Computed values

* CH3CH2I(ads) → CH3CHI(ads) + H(ads) on Ru(0001) with 1.3 nm⁻² of preadsorbed 2,4-dimethylpentadienyl, 1.59 nm² cell, dmpd: 2,4-dimethylpentadienyl: r²SCAN+rVV10//rev-vdW-DF2 (remark: the same calculation in rev-vdW-DF2 missed its lab check on clean surfaces' barriers; any barrier to entering the layer is left out; only an estimate, as no saddle converged; further bonds break past the saddle) energy of the transition state relative to the gas-phase reactant -0.58 eV
* S at the coincidence interface of W(001) with TiN(001), one solute atom per 0.80 nm², matched at 8:9 surface cells, rotated by 45°, TiN strained by -0.2% and -0.2%: RPBE (remark: not checked against measurements; an idealized interface, with no sites tried inside the TiN) segregation energy from a substitutional site in bulk W (negative if bound) (most stable site) -3.48 eV
* bare m-HfO2(001) surface, C atom (bonded to H, 2 C and Ru; one of 4 alike) of intact adsorbed Ru(EtCp)2, adsorbed at an areal density of 0.95/nm²: HSE06 ΔSCF on r²SCAN+rVV10 geometries (remark: not checked against measurements; the surface is metastable, as it has a lower form; partly dissociated, with a bond stretched by over 18%; a bond of the surface opens) core-level C 1s binding-energy shift (relative to C bonded to H, 2 C and Ru in gaseous Ru(EtCp)2, a mean over 4 such atoms) 0.53 eV
* SiH2Cl2(g) + SiH4(g) → 2 SiH3Cl(g): r²SCAN-D4//ωB97X-D3(BJ) (remark: not checked against measurements) reaction enthalpy at 298 K 8.8 kJ/mol